compound	theory	Si-O bond energy [eV]	reaction energy with an F atom [eV]	reaction energy with a CF radical [eV]
single molecule of H3Si-OCH3	CCSD(T) at the basis limit	4.814	-1.716	-3.356